compound, symmetry, case, functional, enthalpy of formation [eV per atom], measured
V₅S₈, C2/m, -, DFT-r2SCAN, -1.20, -
Cu₆Ni₂Tb₃CsSi₆As₂, P4̄m2, -, DFT-r2SCAN, -0.59, -
ilmenite-type NbNaO₃, -, -, HSE06+D3, -2.60, NbNaO3 (Pbcm): formation enthalpy -1315.9 kJ/mol (298 K)
Cd₇S₇HCl, P2₁/m, -, HSE06+D3, -0.73, -
Y2Sc3O7, C2/m, -, DFT-r2SCAN, -3.74, -
Mo₂MgCaO₈, C2/m, -, DFT-HSE06, -2.42, -
Mg₃N₂, Pbcn, no spin, DFT-r2SCAN, -0.84, Mg3N2 (Ia-3): formation enthalpy -463.2 kJ/mol (298 K)
Zr3O5(SO3), P21/c, -, DFT-r2SCAN, -3.00, -
Ag₂NiLa₂, I4/mmm, -, DFT-r2SCAN, -0.21, -
Ir₈Pb₃Sr₉O₃₆, R32, -, DFT-HSE06, -1.42, -
Ag₂₄Pd₁₁Te, Cm, -, DFT-r2SCAN, -0.07, -
AlB2-type LuB₂, P6/mmm, -, DFT-r2SCAN, -0.77, -
WTiC₂, P6₃/mmc, -, DFT-r2SCAN, -0.60, -
InTlNa₂S₄, P2/m, -, DFT-r2SCAN, -0.89, -
Au₃KCs₄Cl₂, P4mm, -, r²SCAN+rVV10, -1.11, -
Ag, C2/m, -, r²SCAN+rVV10, 0.07, -
CsZr3Se6, C2/m, -, DFT-r2SCAN, -1.66, -
MnLaSi, Pnma, -, DFT-HSE06, -0.58, -
Sn₂Ni₃Sb, Cmcm, -, DFT-r2SCAN, -0.24, -
ReLaBa₂O₆, C2/m, -, DFT-r2SCAN, -2.83, -
Na3NbO4, P4122, -, DFT-r2SCAN, -2.43, -
AlIn₄Rh₅, Cmmm, -, r²SCAN+rVV10, -0.62, -
W₂SeS₃, R3m, -, r²SCAN+rVV10, -0.84, -
Cu₄La₃Si₄, Immm, -, DFT-r2SCAN, -0.60, -